Calculated properties

[PBEsol] Sc₂SeP (space group R3m, #160): elastic Debye temperature = 465.7 K
[WC] TiGe₂O₆ (space group P3̄1m, #162): elastic Debye temperature = 775.9 K